Computed values

1. NaAcP₂S₆ (P1̄, #2): r2SCAN shifted to the HSE06 gap direct absorption onset at α = 1 μm⁻¹ 4.08 eV, theoretical absorption edge offset above Eg 0.18 eV, direct absorption onset at α = 10 μm⁻¹ 4.47 eV, 589 nm absorption coefficient due to k-conserving transitions 0.00 per μm, ideal solar cell efficiency for a 0.5 μm thick absorber with direct absorption only 0.0 %